DFT results

monoclinic Co₃NiSiGe in Pm, No. 6, Pd_Co (next to 5 Co, 2 Ge, 3 Ni and 3 Si), Pd doping level: 16.7% | r²SCAN | electronic density of states near the Fermi level (within about 0.4 eV): 0.523 states/eV per atom | spin polarization near the Fermi level: -30.81 % | net spin magnetisation per cell: 4.322 Bohr magnetons | largest local spin magnetic moment μ_spin: 1.297 Bohr magnetons
BaPtP in P213, Rb substituting for Ba, 1 in 8 | DFT-LDA | electronic density of states near the Fermi level (within about 0.4 eV): 0.393 states/eV per atom
tetragonal Re₂Al in I4/mmm, No. 139, neutral Al_Re, 27-atom host supercell | r²SCAN | electronic density of states near the Fermi level (within about 0.4 eV): 0.400 states/eV per atom
orthorhombic PtPdGeSi in Pmc2₁, No. 26, neutral V_Ge, 32-atom host supercell | r²SCAN | electronic density of states near the Fermi level (within about 0.4 eV): 0.240 states/eV per atom
pyrite-type platinum dibismuthide, Ag_Pt, Ag doping level: 25% | GGA-PBEsol | electronic density of states near the Fermi level (within about 0.4 eV): 0.442 states/eV per atom
TaVC2 in R-3m, Zr substituting for Ta, 1 in 7 | GGA-PBE | electronic density of states near the Fermi level (within about 0.4 eV): 0.420 states/eV per atom
NbZrN2 in P-6m2, O substituting for N, 1 in 18 | r²SCAN | electronic density of states near the Fermi level (within about 0.4 eV): 0.370 states/eV per atom
In2AlGa5 in Fmmm, Hg substituting for Ga (12-fold site), 10% Hg | GGA-PBE | electronic density of states near the Fermi level (within about 0.4 eV): 0.408 states/eV per atom
Hf2CN in R-3m, neutral C vacancy, 28-atom cell | GGA-PBEsol | electronic density of states near the Fermi level (within about 0.4 eV): 0.246 states/eV per atom
hexagonal NbMoAlC in P6̄m2, No. 187, Cd_Al (next to 6 Al and 6 Nb), Cd doping level: 25% | GGA-PBE | electronic density of states near the Fermi level (within about 0.4 eV): 0.542 states/eV per atom
tetragonal LaB₁₂Pb in P4/mmm, No. 123 | GGA-PBE | electronic density of states near the Fermi level (within about 0.4 eV): 0.097 states/eV per atom
orthorhombic ordered TiSi₀.₅Ge₀.₅ in Pmmm, No. 47, Sb_Ge, Sb doping level: 12.5% | GGA-PBEsol | electronic density of states near the Fermi level (within about 0.4 eV): 0.647 states/eV per atom
B1 zirconium(III) nitride, neutral Hᵢ, 32-atom host supercell | GGA-PBEsol | electronic density of states near the Fermi level (within about 0.4 eV): 0.302 states/eV per atom
tetragonal Hf₃Ge₂ in P4/mbm, No. 127 | GGA-PBE | electronic density of states near the Fermi level (within about 0.4 eV): 0.641 states/eV per atom
Ag3In in Fmmm | r²SCAN | electronic density of states near the Fermi level (within about 0.4 eV): 0.273 states/eV per atom
hexagonal Ni₃Cu₃Sn₂ in P6̄m2, No. 187 | GGA-PBE | electronic density of states near the Fermi level (within about 0.4 eV): 0.530 states/eV per atom
K2WBr3Cl3 in Fmm2 | r²SCAN (remark: doubtful) | electronic density of states near the Fermi level (within about 0.4 eV): 0.744 states/eV per atom
orthorhombic CoNiSi₂ in Pmn2₁, No. 31, Sb_Si (site 2 of 2), -1.5% biaxial strain in the (100) plane (indexed on the ordered cell), 25% Sb doping | GGA-PBEsol | electronic density of states near the Fermi level (within about 0.4 eV): 0.338 states/eV per atom
Ru2RhCoAl4 in P4/mmm | revPBE | electronic density of states near the Fermi level (within about 0.4 eV): 0.474 states/eV per atom
trigonal TaMoCN in P3m1, No. 156, Ti_Ta (next to 6 C), 1 out of 8 | GGA-PBE | electronic density of states near the Fermi level (within about 0.4 eV): 0.362 states/eV per atom
triclinic TaMoSe₂Te₂ in P1, No. 1, P_Se (site 3 of 4), 1 out of 8 | GGA-PBE (remark: doubtful) | electronic density of states near the Fermi level (within about 0.4 eV): 0.540 states/eV per atom
AlB2-type titanium diboride in P6/mmm, No. 191 | GGA-PBE | electronic density of states near the Fermi level (within about 0.4 eV): 0.130 states/eV per atom
SnSi5C2 in P-42m | GGA-PBEsol | electronic density of states near the Fermi level (within about 0.4 eV): 0.378 states/eV per atom | highest Γ-point phonon frequency of the simulation cell: 839.7 cm^-1
Nb4C3N in P-6m2, W substituting for Nb (next to 6 C), 12.5% W | GGA-PBE | electronic density of states near the Fermi level (within about 0.4 eV): 0.595 states/eV per atom